Task: estimate the LC-ωPBE-D3(BJ)/SMD//B3LYP-D4 result for B–O bond scission via acidic hydrolysis with H3O⁺(aq) in the B(OH)2–OSi(OH)3 cluster model of borosilicate glass (associative attack at 1 molar etchant, with 4 more water molecules included explicitly) (remark: this method missed its lab check; probably too high, as the hydronium must stay beside the bond).
Answer: reactant-complex free energy at 25 °C, referenced to the free reactants 30.3 kJ mol⁻¹, relative Gibbs energy of TS1 (B-O formation, 25 °C, separated reactants taken as zero) 60.4 kJ mol⁻¹, ΔG(INT1, adduct) at 25 °C relative to separated reactants 43.9 kJ mol⁻¹, G(INT2, adduct) − G(separated reactants) at 25 °C 61.9 kJ mol⁻¹, ΔG(TS3, B–O cleavage + H transfer) vs. separated reactants at 25 °C 65.8 kJ mol⁻¹ and ΔG of the product complex vs. separated reactants (25 °C) 32.7 kJ mol⁻¹

Q: What does r2SCAN-D4/SMD//B3LYP-D4 give for aqueous Si–N bond cleavage in SiH(OH)2-NHSiH3 (Si3N4 cluster model) by H2O with the assistance of NH3 (associative attack at 1 molar etchant, with 3 more water molecules included explicitly) (remark: this method missed its lab check)?
A: The reactant-complex free energy at 25 °C, referenced to the free reactants is 9.0 kJ mol⁻¹, the G_rel of the Si–O bond-forming, H-transfer transition state TS1 (25 °C, zero at separated reactants) is 40.7 kJ mol⁻¹, the ΔG(INT1, adduct) at 25 °C relative to separated reactants is 36.4 kJ mol⁻¹, the Gibbs free energy change from the isolated reactants to the second transition state (hydrogen transfer) at 25 °C is 42.9 kJ mol⁻¹, the G(INT2, adduct) − G(separated reactants) at 25 °C is 19.9 kJ mol⁻¹ and the ΔG of the product complex vs. separated reactants (25 °C) is -25.0 kJ mol⁻¹.

Q: What does DLPNO-CCSD(T)/CBS//B3LYP-D4 plus ωB97M-V/SMD solvation give for hydrolysis of the Ge–Si bond in the SiGe cluster model GeH2(SiH3)-SiH3 by H2O in aqueous solution (cluster-continuum, 1 added explicit waters, pure H2O, direct pathway without adduct intermediate) (remark: this method missed its lab check)?
A: The reactant-complex free energy at 25 °C, referenced to the free reactants is 19.6 kJ mol⁻¹, the G(TS) − G(separated reactants) at 25 °C for forming Ge-O, breaking Ge-Si and transferring H is 224.3 kJ mol⁻¹ and the ΔG of the product complex vs. separated reactants (25 °C) is 35.5 kJ mol⁻¹.

Task: estimate the ωB97M-V/SMD//B3LYP-D4 result for the aqueous oxidation of the Si-Si bond of SiHF2-SiH3 (a cluster model of silicon) by H2O2 with HF (3 further explicit waters, etchant at 1 mol/L, its parts already together, multistep oxidation) (remark: this method missed its lab check).
Answer: reactant-complex free energy at 25 °C, referenced to the free reactants 19.3 kJ mol⁻¹, free energy ΔG of the reaction intermediate referenced to infinitely separated reactants (adduct, 25 °C) 36.1 kJ mol⁻¹, ΔG of the second saddle point relative to separated reactants, 2 new Si-O bonds, Si-Si and O-O bond rupture, 25 °C 58.2 kJ mol⁻¹ and ΔG of the product complex vs. separated reactants (25 °C) -552.8 kJ mol⁻¹